First-principles data

Compound	Symmetry	Case	Functional	Result
WMn$_{3}$B$_{4}$	Pm	-	r²SCAN	shear modulus G 188 GPa; Young's modulus (Y) 453 GPa
MnFeCo$_{2}$	Fm$\bar{3}$m	-	r²SCAN	imaginary part of the interband dielectric function averaged over 800–2500 nm 37.5; average C$_{abs}$/V of a small sphere in water (λ = 700–1350 nm) 4.3 μm² per μm³; average C$_{abs}$/V of a small sphere in water (λ = 400–700 nm) 11.5 μm² per μm³
TaGeSi	P3212	(11-20) surface	r²SCAN	E$_{surf}$ 1.9 J/m²
CsSrBr3	Pnma	-	a photodiode's simulation (drift-diffusion, with HSE06's gap and AMSET on r²SCAN's bands)	PD bandwidth 2.53 GHz; product of 3 dB bandwidth and QE 2.53 GHz; J$_{sat}$ 221.0 A/cm²; QE at 193 nm 100 %
GaCl2	Pnna	-	r²SCANh	theoretical band-gap energy 4.9 eV
cubic double perovskite lead magnesium tungstate	-	-	r²SCAN	shear modulus G 72 GPa; Young's modulus (Y) 185 GPa
K$_{2}$PdC$_{2}$	P$\bar{3}$m1	-	Meep, on r²SCAN with the gap of HSE06	polarization extinction ratio (PER) of the wire grid at 248 nm 4.2 dB; optical transmission through the wire-grid polarizer (WGP) at 248 nm 33 %
BaSr$_{3}$Zr$_{4}$O$_{12}$	Pm	-	r²SCAN	ε$_{s}$ 40
ordered Cd$_{0.5}$Zn$_{0.5}$Te	I$\bar{4}$2d	-	AMSET without the carriers' screening of phonons (r²SCAN's bands fitted to HSE06's, with spin-orbit coupling)	AMSET hole drift mobility at T = 900 K 18 cm2/V·s; peak thermoelectric power factor (PF) for holes calculated with AMSET at 900 K 15.6 μW/(cm K²); AMSET-predicted Seebeck coefficient α at n$_{h}$ = 10¹⁹ cm⁻³ and T = 900 K 426 μV K⁻¹; figure of merit zT at 900 K and optimal hole doping, using an assumed value of κ$_{l}$ 0.83; AMSET hole mobility along the second-best axis at 900 K 17 cm2/V·s; polar optical phonon scattering rate of holes in the pure crystal at 900 K 157.9 per ps
ZnAl2O4 spinel	Fd-3m	-	AMSET without the carriers' screening of phonons (r²SCAN's bands fitted to HSE06's, with spin-orbit coupling)	relative contribution of polar optical phonons to electron scattering in the pure crystal at 900 K 98 %; AMSET peak σS² along the most favourable axis divided by σS² along the least favourable axis at equal n-type doping and 900 K 1.0; maximum n-type power factor along the best axis at 900 K (AMSET) 2.3 μW/(cm K²); σ (AMSET, n$_{e}$ = 10¹⁹ cm⁻³, T = 900 K) 18 S/cm; electron mobility at n = 10¹⁹ cm⁻³ and 900 K (AMSET) 11 cm2/V·s
Nb$_{8}$In	I4/mmm	-	isotropic Eliashberg theory in r²SCAN	superconducting critical temperature T$_{c}$ (isotropic Migdal–Eliashberg, r2SCAN, with any spin–orbit coupling correction) 9.1 K
Ti5Si3C	P63/mcm	-	r²SCAN	net magnetization 0.0 Bohr magnetons per atom
MgInBr$_{3}$	Pnma	-	r²SCAN+rVV10	theoretical band-gap energy 2.0 eV
MgFe2O4	Fd-3m	(100) surface	r²SCAN	E$_{surf}$ 1.1 J/m²
CdZn$_{2}$O$_{3}$	Imm2	-	HSE	theoretical band-gap energy 1.7 eV
Ga$_{2}$V$_{3}$O$_{8}$	C2/c	-	HSE	mean free path above which phonons carry half of the heat at 300 K (Boltzmann transport, HSE06) 140.3 nm; four-phonon scattering fraction for heat-carrying phonons at 300 K (BTE, HSE06) 2.7 %